pair of neutral Br and Tc atoms in vacuum, interaction energy as a fraction of the bare internuclear repulsion, lowest state identified / scalar-relativistic r2SCAN (remark: not checked against measurements) / screening function (0.3 Å apart) 0.130 / screening function (0.35 Å apart) 0.101 / screening function (0.4 Å apart) 0.0808 / screening function (0.45 Å apart) 0.0660 / screening function (0.5 Å apart) 0.0524 / screening function (0.6 Å apart) 0.0337
an isolated pair of neutral Na and Te atoms, lowest electronic state found, the interaction energy over the bare nuclei's repulsion / scalar-relativistic r2SCAN (remark: not checked against measurements) / screening function (2.2 Å apart) -0.000190 / screening function (2.4 Å apart) -0.000489
pair of neutral O and Ag atoms in vacuum, interaction energy as a fraction of the bare internuclear repulsion, lowest state identified / scalar-relativistic r2SCAN (remark: not checked against measurements) / screening function (1.1 Å apart) 0.00606 / screening function (1.2 Å apart) 0.00382 / screening function (1.3 Å apart) 0.00224 / screening function (1.4 Å apart) 0.00114 / screening function (1.5 Å apart) 0.000385 / screening function (1.6 Å apart) -0.000119
an isolated pair of neutral Cd and W atoms, lowest electronic state found, the interaction energy over the bare nuclei's repulsion / scalar-relativistic r2SCAN (remark: not checked against measurements) / screening function (0.4 Å apart) 0.0620 / screening function (0.45 Å apart) 0.0481 / screening function (0.5 Å apart) 0.0379 / screening function (0.6 Å apart) 0.0246 / screening function (0.7 Å apart) 0.0165 / screening function (0.8 Å apart) 0.0110
an isolated pair of neutral Cl and Rb atoms, lowest electronic state found, the interaction energy over the bare nuclei's repulsion / scalar-relativistic r2SCAN (remark: not checked against measurements) / screening function (0.2 Å apart) 0.254 / screening function (0.25 Å apart) 0.195 / screening function (0.3 Å apart) 0.152 / screening function (0.35 Å apart) 0.123 / screening function (0.4 Å apart) 0.101 / screening function (0.45 Å apart) 0.0833
an isolated pair of neutral K and In atoms, lowest electronic state found, the interaction energy over the bare nuclei's repulsion / scalar-relativistic r2SCAN (remark: not checked against measurements) / screening function (0.25 Å apart) 0.181 / screening function (0.3 Å apart) 0.144 / screening function (0.35 Å apart) 0.114 / screening function (0.4 Å apart) 0.0912 / screening function (0.45 Å apart) 0.0745 / screening function (0.5 Å apart) 0.0617
pair of neutral S and Os atoms in vacuum, interaction energy as a fraction of the bare internuclear repulsion, lowest state identified / scalar-relativistic r2SCAN (remark: not checked against measurements) / screening function (0.7 Å apart) 0.0218 / screening function (0.8 Å apart) 0.0151 / screening function (0.9 Å apart) 0.0104
pair of neutral Ne and In atoms in vacuum, interaction energy as a fraction of the bare internuclear repulsion, lowest state identified / scalar-relativistic r2SCAN (remark: not checked against measurements) / screening function (3 Å apart) 5.32e-06
pair of neutral Al and Sn atoms in vacuum, interaction energy as a fraction of the bare internuclear repulsion, lowest state identified / scalar-relativistic r2SCAN (remark: not checked against measurements) / screening function (2 Å apart) 7.59e-05 / screening function (2.2 Å apart) -0.000314 / screening function (2.4 Å apart) -0.000549
pair of neutral Ge and Mo atoms in vacuum, interaction energy as a fraction of the bare internuclear repulsion, lowest state identified / scalar-relativistic r2SCAN (remark: not checked against measurements) / screening function (2.2 Å apart) -0.000193
an isolated pair of neutral Si and Re atoms, lowest electronic state found, the interaction energy over the bare nuclei's repulsion / scalar-relativistic r2SCAN (remark: not checked against measurements) / screening function (0.25 Å apart) 0.162 / screening function (0.3 Å apart) 0.124 / screening function (0.35 Å apart) 0.0967 / screening function (0.4 Å apart) 0.0769 / screening function (0.45 Å apart) 0.0615 / screening function (0.5 Å apart) 0.0493
an isolated pair of neutral Y and In atoms, lowest electronic state found, the interaction energy over the bare nuclei's repulsion / scalar-relativistic r2SCAN (remark: not checked against measurements) / screening function (0.3 Å apart) 0.122 / screening function (0.35 Å apart) 0.0980 / screening function (0.4 Å apart) 0.0778 / screening function (0.45 Å apart) 0.0620 / screening function (0.5 Å apart) 0.0504 / screening function (0.6 Å apart) 0.0349
pair of neutral Be and Si atoms in vacuum, interaction energy as a fraction of the bare internuclear repulsion, lowest state identified / scalar-relativistic r2SCAN (remark: not checked against measurements) / screening function (2 Å apart) -0.00446
pair of neutral Cd and Sb atoms in vacuum, interaction energy as a fraction of the bare internuclear repulsion, lowest state identified / scalar-relativistic r2SCAN (remark: not checked against measurements) / screening function (0.35 Å apart) 0.0909 / screening function (0.4 Å apart) 0.0721 / screening function (0.45 Å apart) 0.0589 / screening function (0.5 Å apart) 0.0488 / screening function (0.6 Å apart) 0.0333 / screening function (0.7 Å apart) 0.0225
pair of neutral Ag and In atoms in vacuum, interaction energy as a fraction of the bare internuclear repulsion, lowest state identified / scalar-relativistic r2SCAN (remark: not checked against measurements) / screening function (0.35 Å apart) 0.0932 / screening function (0.4 Å apart) 0.0735 / screening function (0.45 Å apart) 0.0597 / screening function (0.5 Å apart) 0.0494 / screening function (0.6 Å apart) 0.0338 / screening function (0.7 Å apart) 0.0226
an isolated pair of neutral He and Pb atoms, lowest electronic state found, the interaction energy over the bare nuclei's repulsion / scalar-relativistic r2SCAN (remark: not checked against measurements; lacks spin-orbit coupling, which matters here) / screening function (1.2 Å apart) 0.00615 / screening function (1.3 Å apart) 0.00443 / screening function (1.4 Å apart) 0.00318 / screening function (1.5 Å apart) 0.00228 / screening function (1.6 Å apart) 0.00163 / screening function (1.8 Å apart) 0.000816